Relaxed structures from a DFT study of Ba on Hf's site next to Nb on Hf's site in HfO2 (P21/c)

They can include metastable forms and reference structures, such as a clean host or a free molecule. Learned potentials proposed many of the starting structures, and made any amorphous part.

A periodic cell (BaHf46NbO96, charge -1), relaxed in HSE06:
144
Lattice="-4.2463 10.3485 -5.2284 4.2463 10.3485 5.2284 11.134 -5.1742 -5.2284" pbc="T T T"
Hf 7.795 7.601 -8.938
O 6.088 6.556 -8.138
O 6.458 3.696 -7.979
O 6.667 9.154 -7.748
O 8.512 7.233 -7.064
O 8.499 1.765 -7.019
O 3.392 6.893 -7.037
Hf 5.148 7.948 -6.759
Hf -0.014 7.979 -6.751
Ba 7.451 5.223 -6.435
Hf 7.33 0.201 -6.327
Hf 2.204 5.388 -6.329
Hf 2.22 10.549 -6.301
Hf 7.355 10.578 -6.318
O 9.131 9.596 -6.071
O 9.061 -0.868 -6.028
O 3.903 4.313 -6.042
O -1.194 9.466 -5.999
O 3.934 9.458 -6.024
O 9.484 4.252 -5.79
O 10.909 -3.841 -5.405
O 5.745 1.245 -5.366
O 0.632 6.512 -5.352
O 10.914 1.332 -5.339
O 10.894 6.51 -5.301
O 0.641 11.675 -5.333
O 5.749 11.678 -5.35
O 10.908 11.699 -5.329
O 5.67 6.602 -5.189
O 1.119 9.017 -5.105
O 6.292 9.048 -5.124
O 6.041 3.66 -5.035
O 8.079 0.898 -4.442
O 2.912 6.016 -4.415
O -2.19 11.218 -4.394
O 2.954 11.205 -4.423
O 8.074 11.232 -4.416
Hf 4.678 10.114 -4.159
Hf 9.758 15.313 -4.178
Hf 9.787 -0.201 -4.132
Hf 4.662 4.961 -4.138
O 8.291 6.005 -4.128
Hf -0.466 10.137 -4.125
Hf 9.792 10.125 -4.147
Nb 9.792 4.928 -4.046
Hf 6.849 2.332 -3.699
Hf 12.075 2.371 -3.695
Hf 1.788 7.545 -3.712
Hf 6.872 7.545 -3.679
Hf 12.035 7.547 -3.708
Hf 1.769 12.711 -3.694
Hf 6.855 12.719 -3.713
Hf 11.993 12.718 -3.717
O -1.556 13.828 -3.506
O 8.57 -1.654 -3.397
O 3.477 3.461 -3.394
O 8.626 3.478 -3.43
O 3.504 8.615 -3.421
O 8.619 8.62 -3.435
O 3.493 13.783 -3.438
O 8.435 13.892 -3.408
O -1.702 8.703 -3.329
O 5.317 1.247 -2.728
O 10.453 1.294 -2.731
O 0.219 6.413 -2.739
O 5.317 6.405 -2.67
O 10.499 6.397 -2.729
O 10.456 11.523 -2.723
O 0.187 11.599 -2.71
O 5.295 11.575 -2.727
O 5.324 16.781 -2.736
O 5.794 -1.251 -2.493
O 0.691 3.916 -2.5
O 5.814 3.911 -2.477
O 10.881 3.944 -2.511
O 10.936 9.048 -2.494
O 0.68 9.077 -2.502
O 5.817 9.065 -2.521
O 0.725 14.295 -2.511
O 5.762 14.265 -2.501
O 2.526 1.715 -1.803
O 7.636 1.71 -1.807
O 12.766 1.764 -1.788
O 2.503 6.909 -1.802
O 7.6 6.934 -1.759
O 12.781 6.887 -1.82
O 7.598 12.036 -1.827
O 2.497 12.066 -1.811
O 2.518 17.244 -1.806
Hf -0.888 2.806 -1.533
Hf 4.237 2.809 -1.52
Hf 9.35 2.789 -1.515
Hf -0.83 7.9 -1.545
Hf 4.23 7.97 -1.522
Hf 9.344 7.975 -1.527
Hf 4.217 13.135 -1.533
Hf 9.277 13.117 -1.546
Hf -0.872 13.189 -1.549
Hf 1.331 0.22 -1.089
Hf 1.357 5.374 -1.083
Hf 6.451 5.388 -1.076
Hf 11.577 5.409 -1.084
Hf 6.439 10.543 -1.089
Hf 1.341 15.745 -1.075
Hf 1.318 10.545 -1.049
O 3.084 4.337 -0.828
O 8.172 4.309 -0.818
O 13.284 4.303 -0.815
O 3.092 9.507 -0.823
O 8.171 9.47 -0.808
O 3.057 14.651 -0.809
O 4.889 6.524 -0.093
O 9.982 6.501 -0.13
O 4.901 11.68 -0.123
O 5.376 3.84 0.114
O 10.463 3.838 0.092
O 0.239 3.87 0.105
O 5.381 9.016 0.103
O 10.486 8.999 0.11
O 0.259 14.209 0.123
O 5.362 14.182 0.109
O 0.255 19.383 0.054
O 0.498 9.038 0.223
O 2.095 6.048 0.801
O 7.185 6.027 0.827
O 12.291 6.074 0.77
O 7.203 11.217 0.793
O 2.123 11.26 0.793
O 2.101 16.402 0.806
Hf 3.833 4.982 1.086
Hf 8.909 4.959 1.083
Hf 3.809 10.145 1.077
Hf 8.917 10.126 1.075
Hf 3.803 15.297 1.074
Hf 6.022 7.554 1.535
Hf 11.146 7.56 1.538
Hf 6.029 12.722 1.527
O 2.671 8.631 1.826
O 7.74 8.628 1.812
O 2.618 13.82 1.811
O 4.452 6.446 2.521
O 4.463 11.612 2.48
O 4.963 9.109 2.711
Hf 3.379 7.992 3.7

A periodic cell (BaHf46NbO96, charge -2, net moment 1 μB), relaxed in HSE06:
144
Lattice="-4.2463 10.3485 -5.2284 4.2463 10.3485 5.2284 11.134 -5.1742 -5.2284" pbc="T T T"
Hf 7.795 7.588 -8.931
O 6.092 6.544 -8.13
O 6.457 3.698 -7.977
O 6.669 9.143 -7.75
O 8.521 7.212 -7.07
O 8.487 1.813 -6.98
O 3.379 6.894 -7.036
Hf 5.145 7.941 -6.756
Hf -0.014 7.979 -6.755
Ba 7.435 5.21 -6.393
Hf 7.334 0.21 -6.326
Hf 2.199 5.386 -6.327
Hf 2.221 10.548 -6.303
Hf 7.348 10.573 -6.316
O 9.124 9.584 -6.061
O 9.068 -0.863 -6.041
O 3.893 4.309 -6.045
O -1.188 9.475 -6.012
O 3.937 9.46 -6.032
O 9.595 4.407 -5.932
O 10.908 -3.845 -5.403
O 5.744 1.241 -5.372
O 5.748 11.679 -5.358
O 10.897 1.311 -5.338
O 0.623 6.511 -5.35
O 10.94 6.561 -5.307
O 0.641 11.673 -5.333
O 10.911 11.709 -5.328
O 5.619 6.603 -5.2
O 1.121 9.011 -5.121
O 6.295 9.042 -5.13
O 6.015 3.646 -5.028
O 8.063 0.862 -4.425
O 2.897 6.002 -4.411
O -2.188 11.209 -4.395
O 2.949 11.192 -4.417
O 8.075 11.245 -4.423
Hf 4.687 10.107 -4.159
Hf 9.755 15.31 -4.176
Hf 9.788 -0.211 -4.134
Nb 9.85 4.947 -4.104
Hf 4.658 4.964 -4.134
O 8.197 6.048 -4.116
Hf -0.461 10.133 -4.128
Hf 9.791 10.13 -4.139
Hf 6.876 2.345 -3.69
Hf 12.06 2.366 -3.693
Hf 1.786 7.545 -3.713
Hf 6.904 7.504 -3.687
Hf 12.026 7.545 -3.699
Hf 1.77 12.705 -3.695
Hf 6.849 12.72 -3.723
Hf 12 12.727 -3.71
O 8.622 3.439 -3.45
O -1.559 13.827 -3.506
O 8.575 -1.674 -3.409
O 3.47 3.46 -3.392
O 3.506 8.604 -3.434
O -1.674 8.673 -3.36
O 8.609 8.666 -3.403
O 3.492 13.778 -3.441
O 8.433 13.891 -3.409
O 5.317 1.248 -2.723
O 10.453 1.277 -2.73
O 0.217 6.416 -2.734
O 5.312 6.403 -2.667
O 10.475 6.441 -2.693
O 10.46 11.53 -2.721
O 0.189 11.598 -2.715
O 5.292 11.586 -2.735
O 5.315 16.779 -2.732
O 5.797 -1.251 -2.501
O 0.689 3.917 -2.5
O 5.804 3.912 -2.471
O 10.914 3.937 -2.508
O 0.704 9.079 -2.534
O 5.799 9.086 -2.512
O 10.949 9.063 -2.493
O 0.723 14.293 -2.507
O 5.758 14.267 -2.503
O 2.519 1.719 -1.798
O 7.63 1.715 -1.79
O 12.773 1.749 -1.79
O 2.503 6.91 -1.802
O 12.791 6.878 -1.819
O 7.593 12.037 -1.83
O 2.497 12.066 -1.809
O 2.51 17.253 -1.794
O 7.578 6.967 -1.715
Hf -0.886 2.801 -1.534
Hf 4.239 2.807 -1.521
Hf 9.348 2.804 -1.547
Hf -0.808 7.927 -1.527
Hf 4.236 7.974 -1.529
Hf 9.346 7.975 -1.527
Hf 4.215 13.133 -1.534
Hf 9.273 13.113 -1.546
Hf -0.874 13.19 -1.545
Hf 1.33 0.218 -1.089
Hf 1.354 5.377 -1.082
Hf 6.451 5.393 -1.08
Hf 11.565 5.408 -1.096
Hf 1.308 10.54 -1.052
Hf 6.438 10.538 -1.091
Hf 1.335 15.744 -1.068
O 3.083 4.337 -0.829
O 8.173 4.32 -0.824
O 13.286 4.303 -0.816
O 3.105 9.52 -0.836
O 8.171 9.485 -0.798
O 3.057 14.657 -0.812
O 4.885 6.524 -0.091
O 9.977 6.499 -0.113
O 4.899 11.679 -0.124
O 5.373 3.837 0.117
O 10.459 3.841 0.087
O 0.241 3.858 0.104
O 0.538 8.954 0.141
O 5.383 9.012 0.11
O 10.487 8.995 0.105
O 0.259 14.228 0.132
O 5.357 14.178 0.109
O 0.26 19.385 0.058
O 2.089 6.041 0.802
O 7.173 6.014 0.842
O 12.289 6.069 0.769
O 2.112 11.237 0.802
O 7.2 11.219 0.802
O 2.09 16.388 0.826
Hf 3.83 4.98 1.085
Hf 8.906 4.959 1.081
Hf 3.802 10.139 1.074
Hf 8.921 10.132 1.073
Hf 3.801 15.297 1.079
Hf 6.021 7.552 1.536
Hf 11.142 7.555 1.534
Hf 6.027 12.72 1.528
O 2.668 8.622 1.821
O 7.742 8.623 1.809
O 2.626 13.805 1.803
O 4.452 6.441 2.522
O 4.463 11.608 2.479
O 4.959 9.106 2.713
Hf 3.373 7.991 3.7

A periodic cell (BaHf46NbO96, charge -3, net moment 2 μB), relaxed in HSE06:
144
Lattice="-4.2463 10.3485 -5.2284 4.2463 10.3485 5.2284 11.134 -5.1742 -5.2284" pbc="T T T"
Hf 7.797 7.581 -8.929
O 6.098 6.539 -8.122
O 6.472 3.702 -7.968
O 6.672 9.137 -7.751
O 8.531 7.203 -7.081
O 8.489 1.774 -7.009
O 3.377 6.891 -7.034
Hf 5.147 7.939 -6.753
Hf -0.011 7.978 -6.757
Ba 7.445 5.214 -6.352
Hf 7.334 0.207 -6.33
Hf 2.199 5.383 -6.323
Hf 2.22 10.546 -6.305
Hf 7.342 10.58 -6.321
O 9.116 9.575 -6.054
O 9.067 -0.878 -6.038
O 3.891 4.307 -6.045
O 9.577 4.35 -6.009
O -1.177 9.488 -6.029
O 3.937 9.457 -6.034
O 10.916 -3.847 -5.398
O 5.743 1.234 -5.38
O 0.623 6.509 -5.351
O 5.748 11.688 -5.365
O 10.893 1.304 -5.339
O 10.955 6.588 -5.318
O 0.642 11.672 -5.332
O 10.913 11.713 -5.331
O 5.594 6.607 -5.197
O 1.123 9.006 -5.13
O 6.296 9.046 -5.135
O 6.004 3.637 -5.021
O 8.055 0.837 -4.426
O 2.893 5.993 -4.408
O -2.185 11.2 -4.393
O 2.946 11.185 -4.414
O 8.077 11.259 -4.433
Hf 4.692 10.109 -4.163
Hf 9.764 15.307 -4.17
Hf 9.791 -0.215 -4.136
Hf 4.66 4.965 -4.132
Nb 9.939 4.969 -4.122
O 8.2 6.113 -4.13
Hf -0.457 10.124 -4.13
Hf 9.789 10.132 -4.136
Hf 6.9 2.349 -3.683
Hf 12.046 2.379 -3.696
Hf 1.786 7.543 -3.714
Hf 6.919 7.498 -3.686
Hf 12.024 7.54 -3.688
Hf 1.769 12.701 -3.695
Hf 6.847 12.726 -3.731
Hf 12.002 12.721 -3.715
O -1.56 13.83 -3.51
O 8.578 -1.683 -3.408
O 8.606 3.395 -3.447
O 3.469 3.459 -3.39
O -1.651 8.632 -3.411
O 3.513 8.599 -3.442
O 8.603 8.698 -3.376
O 3.49 13.773 -3.44
O 8.439 13.893 -3.407
O 5.312 1.245 -2.717
O 10.454 1.269 -2.734
O 0.238 6.394 -2.746
O 5.313 6.403 -2.664
O 10.444 11.539 -2.725
O 0.189 11.596 -2.721
O 5.293 11.596 -2.743
O 5.312 16.778 -2.722
O 10.493 6.497 -2.627
O 0.717 9.076 -2.553
O 5.801 -1.254 -2.504
O 0.694 3.908 -2.497
O 5.8 3.915 -2.465
O 10.98 3.905 -2.479
O 5.791 9.103 -2.506
O 10.958 9.078 -2.494
O 0.723 14.291 -2.506
O 5.757 14.269 -2.501
O 2.517 1.725 -1.792
O 7.628 1.704 -1.779
O 12.789 1.732 -1.802
O 2.509 6.913 -1.803
O 12.823 6.855 -1.826
O 7.591 12.042 -1.832
O 2.499 12.065 -1.813
O 2.509 17.258 -1.788
O 7.572 6.979 -1.691
Hf 9.34 2.833 -1.579
Hf -0.88 2.797 -1.532
Hf 4.243 2.806 -1.521
Hf -0.816 7.929 -1.536
Hf 4.24 7.98 -1.533
Hf 9.351 7.969 -1.52
Hf 4.214 13.128 -1.537
Hf 9.279 13.112 -1.545
Hf -0.874 13.194 -1.543
Hf 1.334 0.215 -1.09
Hf 1.354 5.382 -1.082
Hf 6.45 5.398 -1.079
Hf 11.561 5.408 -1.093
Hf 1.299 10.536 -1.057
Hf 6.444 10.54 -1.091
Hf 1.335 15.741 -1.068
O 3.086 4.34 -0.832
O 8.163 4.322 -0.812
O 13.293 4.298 -0.807
O 3.115 9.53 -0.846
O 8.17 9.495 -0.789
O 3.06 14.657 -0.818
O 4.884 6.528 -0.091
O 9.97 6.495 -0.085
O 4.904 11.681 -0.126
O 5.37 3.836 0.119
O 0.247 3.856 0.104
O 10.455 3.852 0.095
O 0.575 8.949 0.114
O 5.386 9.014 0.113
O 10.486 8.985 0.105
O 0.259 14.239 0.136
O 5.356 14.177 0.11
O 0.265 19.386 0.059
O 2.09 6.046 0.797
O 12.297 6.071 0.77
O 2.12 11.241 0.793
O 7.201 11.219 0.81
O 2.089 16.375 0.82
O 7.165 6.008 0.854
Hf 3.826 4.984 1.082
Hf 8.903 4.959 1.087
Hf 3.799 10.14 1.068
Hf 8.926 10.136 1.073
Hf 3.802 15.293 1.08
Hf 6.021 7.554 1.537
Hf 11.143 7.55 1.537
Hf 6.027 12.721 1.53
O 2.674 8.622 1.817
O 7.746 8.618 1.805
O 2.629 13.804 1.806
O 4.456 6.438 2.52
O 4.469 11.601 2.478
O 4.963 9.103 2.715
Hf 3.369 7.992 3.697

A periodic cell (BaHf46NbO96, charge -1), relaxed in DD-r2SCAN (22% exact exchange):
144
Lattice="-4.2408 10.328 -5.2028 4.2408 10.328 5.2028 11.0645 -5.164 -5.2028" pbc="T T T"
Hf 7.728 7.588 -8.891
O 6.026 6.541 -8.091
O 6.401 3.69 -7.945
O 6.615 9.139 -7.717
O 3.337 6.901 -6.984
O 8.425 7.252 -6.998
O 8.416 1.802 -6.949
Hf 5.103 7.928 -6.725
Hf -0.033 7.96 -6.717
Ba 7.402 5.204 -6.411
Hf 7.274 0.201 -6.294
Hf 2.173 5.374 -6.297
Hf 2.188 10.526 -6.27
Hf 7.299 10.552 -6.286
O 9.088 9.606 -6.062
O 9.016 -0.84 -6.022
O 3.881 4.326 -6.032
O -1.192 9.469 -5.986
O 3.909 9.461 -6.012
O 9.469 4.308 -5.8
O 10.833 -3.832 -5.37
O 5.694 1.246 -5.333
O 10.837 1.325 -5.304
O 0.606 6.501 -5.318
O 10.823 6.504 -5.26
O 0.614 11.654 -5.299
O 5.697 11.658 -5.319
O 10.834 11.679 -5.294
O 5.621 6.59 -5.163
O 1.104 8.996 -5.086
O 6.249 9.028 -5.104
O 5.998 3.65 -5.014
O 8.009 0.87 -4.398
O 2.869 5.983 -4.374
O 2.908 11.162 -4.382
O 8.003 11.184 -4.372
O -2.211 11.171 -4.344
Hf 9.697 15.285 -4.157
Hf 9.729 -0.198 -4.111
Hf 4.628 4.955 -4.118
O 8.215 5.97 -4.083
Hf -0.473 10.12 -4.102
Hf 4.641 10.097 -4.137
Hf 9.733 10.111 -4.126
Nb 9.74 4.93 -4.03
Hf 6.804 2.332 -3.681
Hf 12.006 2.363 -3.671
Hf 1.766 7.533 -3.692
Hf 6.826 7.534 -3.664
Hf 11.966 7.54 -3.687
Hf 1.746 12.689 -3.674
Hf 6.803 12.695 -3.696
Hf 11.926 12.697 -3.696
O -1.54 13.765 -3.509
O 8.529 -1.671 -3.401
O 3.463 3.433 -3.393
O 8.595 3.445 -3.448
O 3.49 8.576 -3.42
O 8.582 8.581 -3.439
O 3.478 13.735 -3.44
O 8.393 13.841 -3.414
O -1.686 8.663 -3.328
O 5.276 1.244 -2.708
O 10.388 1.288 -2.71
O 0.202 6.401 -2.717
O 5.277 6.391 -2.654
O 10.431 6.386 -2.709
O 5.25 11.55 -2.708
O 10.39 11.502 -2.702
O 0.169 11.572 -2.685
O 5.281 16.745 -2.716
O 5.763 -1.245 -2.486
O 0.686 3.911 -2.491
O 5.784 3.907 -2.47
O 10.829 3.94 -2.507
O 10.881 9.037 -2.487
O 0.681 9.061 -2.497
O 5.785 9.051 -2.513
O 5.731 14.238 -2.494
O 0.717 14.267 -2.5
O 2.491 1.734 -1.771
O 7.579 1.73 -1.78
O 12.68 1.785 -1.753
O 2.47 6.916 -1.771
O 12.696 6.898 -1.789
O 7.535 12.036 -1.797
O 2.462 12.064 -1.78
O 2.483 17.232 -1.776
O 7.542 6.945 -1.731
Hf -0.886 2.796 -1.523
Hf 4.213 2.801 -1.51
Hf 9.301 2.781 -1.511
Hf -0.824 7.888 -1.526
Hf 4.205 7.951 -1.512
Hf 9.294 7.958 -1.519
Hf 4.193 13.106 -1.523
Hf 9.228 13.087 -1.538
Hf -0.875 13.158 -1.535
Hf 1.319 0.217 -1.08
Hf 1.345 5.36 -1.077
Hf 6.415 5.375 -1.073
Hf 11.515 5.395 -1.077
Hf 6.4 10.519 -1.083
Hf 1.328 15.71 -1.068
Hf 1.306 10.519 -1.044
O 3.082 4.35 -0.84
O 8.145 4.325 -0.838
O 13.234 4.319 -0.832
O 3.089 9.511 -0.838
O 8.141 9.473 -0.823
O 3.054 14.645 -0.822
O 4.857 6.511 -0.086
O 9.925 6.493 -0.123
O 4.868 11.659 -0.115
O 5.356 3.83 0.11
O 10.416 3.829 0.085
O 0.244 3.855 0.101
O 5.359 8.994 0.1
O 10.44 8.981 0.103
O 0.263 14.179 0.119
O 5.342 14.151 0.104
O 0.261 19.341 0.052
O 0.508 8.994 0.208
O 2.069 6.005 0.823
O 7.136 5.994 0.841
O 12.216 6.04 0.786
O 2.095 11.21 0.814
O 7.153 11.173 0.811
O 2.076 16.345 0.829
Hf 3.817 4.97 1.084
Hf 8.868 4.953 1.078
Hf 3.793 10.126 1.075
Hf 8.876 10.11 1.072
Hf 3.791 15.271 1.072
Hf 5.994 7.541 1.527
Hf 11.092 7.549 1.53
Hf 6.001 12.7 1.521
O 2.68 8.586 1.798
O 7.72 8.588 1.785
O 2.63 13.768 1.783
O 4.431 6.428 2.516
O 4.44 11.587 2.476
O 4.952 9.093 2.695
Hf 3.375 7.972 3.685

A periodic cell (BaHf46NbO96, charge -2, net moment 1 μB), relaxed in DD-r2SCAN (22% exact exchange):
144
Lattice="-4.2408 10.328 -5.2028 4.2408 10.328 5.2028 11.0645 -5.164 -5.2028" pbc="T T T"
Hf 7.731 7.577 -8.884
O 6.034 6.527 -8.081
O 6.402 3.693 -7.942
O 6.618 9.129 -7.718
O 3.327 6.902 -6.983
O 8.436 7.233 -7.005
O 8.408 1.847 -6.913
Hf 5.103 7.921 -6.722
Hf -0.032 7.961 -6.721
Ba 7.399 5.188 -6.369
Hf 7.279 0.21 -6.292
Hf 2.169 5.373 -6.295
Hf 2.19 10.526 -6.273
Hf 7.293 10.548 -6.284
O 9.082 9.595 -6.051
O 9.024 -0.834 -6.033
O 3.871 4.322 -6.034
O -1.185 9.479 -5.998
O 3.913 9.462 -6.02
O 9.585 4.45 -5.939
O 10.834 -3.835 -5.367
O 5.694 1.242 -5.338
O 10.824 1.309 -5.304
O 0.599 6.501 -5.316
O 10.872 6.565 -5.27
O 0.616 11.653 -5.3
O 5.697 11.66 -5.326
O 10.837 11.691 -5.293
O 5.576 6.589 -5.175
O 1.107 8.992 -5.101
O 6.253 9.022 -5.108
O 5.973 3.637 -5.008
O 7.995 0.837 -4.382
O 2.857 5.971 -4.371
O 2.907 11.152 -4.378
O 8.006 11.2 -4.38
O -2.207 11.164 -4.346
Hf 9.696 15.284 -4.154
Hf 9.73 -0.206 -4.113
Nb 9.798 4.945 -4.088
Hf 4.626 4.958 -4.115
O 8.129 6.016 -4.074
Hf -0.467 10.117 -4.105
Hf 4.652 10.091 -4.137
Hf 9.734 10.117 -4.117
Hf 6.83 2.345 -3.674
Hf 11.993 2.36 -3.668
Hf 1.766 7.534 -3.695
Hf 6.858 7.494 -3.671
Hf 11.958 7.54 -3.678
Hf 1.748 12.683 -3.675
Hf 6.798 12.698 -3.704
Hf 11.933 12.707 -3.69
O 8.586 3.41 -3.462
O -1.542 13.767 -3.51
O 8.537 -1.691 -3.413
O 3.456 3.434 -3.391
O -1.66 8.636 -3.356
O 3.493 8.568 -3.432
O 8.573 8.628 -3.405
O 3.478 13.731 -3.441
O 8.392 13.842 -3.414
O 5.276 1.246 -2.703
O 10.389 1.272 -2.709
O 0.202 6.405 -2.713
O 5.272 6.391 -2.651
O 10.414 6.428 -2.674
O 10.396 11.51 -2.7
O 0.173 11.573 -2.693
O 5.248 11.561 -2.715
O 5.274 16.744 -2.712
O 5.766 -1.245 -2.493
O 0.687 3.915 -2.491
O 5.775 3.908 -2.464
O 10.862 3.93 -2.5
O 0.705 9.063 -2.527
O 5.77 9.071 -2.504
O 10.894 9.052 -2.484
O 5.728 14.241 -2.495
O 0.718 14.267 -2.496
O 2.486 1.739 -1.766
O 7.574 1.735 -1.765
O 12.69 1.77 -1.755
O 2.472 6.916 -1.774
O 12.709 6.891 -1.786
O 7.531 12.036 -1.8
O 2.464 12.062 -1.779
O 2.478 17.241 -1.765
O 7.522 6.976 -1.688
Hf -0.883 2.794 -1.523
Hf 4.215 2.8 -1.511
Hf 9.3 2.796 -1.54
Hf -0.803 7.912 -1.513
Hf 4.211 7.957 -1.518
Hf 9.296 7.958 -1.519
Hf 4.19 13.104 -1.524
Hf 9.224 13.085 -1.537
Hf -0.874 13.162 -1.532
Hf 1.32 0.216 -1.081
Hf 1.344 5.364 -1.075
Hf 6.416 5.382 -1.077
Hf 11.504 5.396 -1.089
Hf 6.401 10.515 -1.085
Hf 1.324 15.711 -1.061
Hf 1.292 10.516 -1.046
O 8.146 4.334 -0.84
O 13.236 4.319 -0.831
O 3.082 4.351 -0.841
O 3.097 9.522 -0.847
O 8.143 9.489 -0.812
O 3.054 14.651 -0.824
O 4.854 6.513 -0.085
O 9.922 6.491 -0.106
O 4.867 11.659 -0.116
O 0.247 3.846 0.101
O 5.355 3.828 0.113
O 10.413 3.833 0.082
O 0.547 8.921 0.137
O 5.36 8.992 0.106
O 10.443 8.978 0.099
O 5.338 14.149 0.105
O 0.265 14.204 0.129
O 0.266 19.344 0.057
O 2.066 6.002 0.823
O 12.215 6.036 0.785
O 2.087 11.191 0.823
O 7.151 11.175 0.82
O 2.069 16.335 0.847
O 7.126 5.982 0.855
Hf 3.817 4.97 1.083
Hf 8.866 4.953 1.077
Hf 3.786 10.123 1.071
Hf 8.881 10.116 1.07
Hf 3.79 15.273 1.077
Hf 5.994 7.54 1.528
Hf 11.09 7.544 1.526
Hf 6 12.699 1.522
O 2.678 8.58 1.796
O 7.723 8.585 1.782
O 2.638 13.757 1.777
O 4.432 6.426 2.516
O 4.441 11.584 2.476
O 4.95 9.092 2.697
Hf 3.37 7.973 3.685

A periodic cell (BaHf46NbO96, charge -3, net moment 2 μB), relaxed in DD-r2SCAN (22% exact exchange):
144
Lattice="-4.2408 10.328 -5.2028 4.2408 10.328 5.2028 11.0645 -5.164 -5.2028" pbc="T T T"
Hf 7.731 7.567 -8.878
O 6.043 6.515 -8.064
O 6.415 3.699 -7.933
O 6.619 9.123 -7.718
O 3.323 6.9 -6.979
O 8.439 7.227 -7.011
O 8.402 1.841 -6.921
Hf 5.106 7.914 -6.718
Hf -0.032 7.961 -6.721
Hf 7.28 0.212 -6.294
Ba 7.425 5.176 -6.319
Hf 2.166 5.369 -6.292
Hf 2.189 10.524 -6.276
Hf 7.284 10.554 -6.286
O 9.632 4.462 -6.089
O 9.027 -0.838 -6.036
O 3.866 4.32 -6.035
O -1.173 9.497 -6.017
O 3.914 9.46 -6.024
O 9.072 9.587 -6.041
O 10.84 -3.837 -5.358
O 5.692 1.236 -5.344
O 10.819 1.302 -5.302
O 0.596 6.499 -5.316
O 10.893 6.607 -5.276
O 0.616 11.651 -5.298
O 5.694 11.669 -5.334
O 10.838 11.697 -5.294
O 5.554 6.589 -5.173
O 1.11 8.986 -5.114
O 6.253 9.025 -5.112
O 5.959 3.628 -5.001
O 7.982 0.806 -4.376
O 2.852 5.961 -4.368
O 2.903 11.144 -4.375
O 8.004 11.214 -4.388
O -2.206 11.15 -4.339
Hf 9.731 -0.211 -4.113
Hf 4.625 4.959 -4.112
Nb 9.892 4.97 -4.118
O 8.132 6.088 -4.09
Hf -0.464 10.108 -4.104
Hf 4.655 10.093 -4.141
Hf 9.731 10.121 -4.112
Hf 9.704 15.282 -4.145
Hf 6.849 2.347 -3.668
Hf 11.98 2.365 -3.667
Hf 1.767 7.533 -3.698
Hf 6.87 7.488 -3.669
Hf 11.958 7.543 -3.664
Hf 1.745 12.677 -3.674
Hf 6.794 12.704 -3.71
Hf 11.936 12.705 -3.694
O 8.571 3.365 -3.474
O -1.544 13.768 -3.513
O 8.544 -1.707 -3.416
O 3.454 3.432 -3.389
O -1.624 8.578 -3.424
O 3.501 8.561 -3.443
O 8.564 8.663 -3.375
O 3.473 13.727 -3.438
O 8.397 13.842 -3.411
O 5.269 1.241 -2.697
O 10.388 1.262 -2.711
O 0.218 6.389 -2.72
O 10.385 11.518 -2.701
O 0.171 11.574 -2.7
O 5.247 11.57 -2.721
O 5.269 16.742 -2.702
O 5.272 6.391 -2.647
O 10.432 6.48 -2.613
O 0.73 9.058 -2.553
O 5.77 -1.248 -2.498
O 0.691 3.909 -2.488
O 5.77 3.909 -2.459
O 10.917 3.901 -2.473
O 5.759 9.088 -2.496
O 10.903 9.068 -2.482
O 5.724 14.242 -2.492
O 0.715 14.265 -2.493
O 2.479 1.748 -1.756
O 7.569 1.728 -1.754
O 12.704 1.752 -1.764
O 2.477 6.916 -1.776
O 12.737 6.876 -1.784
O 7.529 12.04 -1.801
O 2.461 12.057 -1.78
O 2.473 17.25 -1.754
O 7.513 6.987 -1.663
Hf 9.29 2.825 -1.575
Hf -0.876 2.791 -1.519
Hf 4.217 2.799 -1.51
Hf -0.805 7.921 -1.522
Hf 4.211 7.965 -1.521
Hf 9.299 7.952 -1.512
Hf 4.184 13.098 -1.525
Hf 9.228 13.084 -1.536
Hf -0.877 13.167 -1.528
Hf 1.322 0.213 -1.08
Hf 1.343 5.369 -1.074
Hf 6.413 5.386 -1.076
Hf 11.499 5.395 -1.086
Hf 6.404 10.517 -1.084
Hf 1.321 15.708 -1.058
Hf 1.264 10.51 -1.049
O 3.098 9.529 -0.855
O 8.134 4.335 -0.829
O 13.242 4.315 -0.822
O 3.084 4.354 -0.843
O 8.139 9.498 -0.801
O 3.055 14.652 -0.828
O 4.851 6.516 -0.084
O 9.913 6.487 -0.08
O 4.868 11.66 -0.116
O 0.251 3.842 0.103
O 5.351 3.826 0.116
O 10.406 3.843 0.089
O 0.579 8.905 0.114
O 5.359 8.993 0.11
O 10.442 8.969 0.098
O 5.335 14.146 0.106
O 0.264 14.222 0.136
O 0.272 19.346 0.059
O 2.067 6.004 0.82
O 12.22 6.035 0.79
O 2.084 11.19 0.82
O 7.149 11.175 0.83
O 7.115 5.976 0.869
O 2.06 16.316 0.852
Hf 3.813 4.972 1.081
Hf 8.861 4.952 1.083
Hf 3.777 10.123 1.065
Hf 8.884 10.118 1.071
Hf 3.79 15.271 1.079
Hf 5.991 7.542 1.53
Hf 11.089 7.539 1.529
Hf 5.998 12.699 1.525
O 2.681 8.578 1.794
O 7.726 8.578 1.78
O 2.645 13.753 1.779
O 4.434 6.423 2.517
O 4.444 11.579 2.476
O 4.95 9.09 2.7
Hf 3.365 7.975 3.684
